With HSE06 ΔSCF on r2SCAN+rVV10 geometries, we obtain for a surface N atom (bonded to H and Si, and to Hf of the adsorbate; accepting an H bond from N; 0.1 Å above the adsorbate-free surface's top heavy atom) beside the adsorbed product of the step N-Hf(NMe2)3* + N2H4 → N-Hf(NMe2)2(NHNH2)* + HNMe2 (earlier: Hf(NMe2)4 binds at N-H and loses NMe2 as HNMe2) on β-Si3N4(0001) with 6.0 NH2 and 6.0 NH per nm² (coverage 0.67 per nm²) (remark: its lab check passed, but had no case like this; the product may have lower forms) a core-level N 1s binding energy (from the vacuum level of the adsorbate-free surface, calibrated to one measured line) of 400.34 eV and a core-level N 1s binding-energy shift (relative to the substrate's own line) of -0.10 eV.
With PBEsol ΔSCF on r2SCAN+rVV10 geometries, we obtain for an N atom (in C3H9HfNO; bonded to 2 C and Hf) of the adsorbed product of the step (O)2Hf(NEtMe)2* + H2O → (O)2Hf(NEtMe)(OH)* + HNEtMe (earlier: Hf(NEtMe)4 binds at O-H and loses NEtMe as HNEtMe, then the grafted group loses NEtMe as HNEtMe to another O-H) on amorphous SiO2 with 4.1 OH groups/nm² (adsorbed at an areal density of 0.69/nm²) (remark: its lab check passed, but had no case like this; one small patch, and a learned potential made the glass; the surface is metastable, as it has a lower form; the product may have lower forms) a core-level N 1s binding energy (from the vacuum level of the adsorbate-free surface, calibrated to one measured line) of 403.53 eV.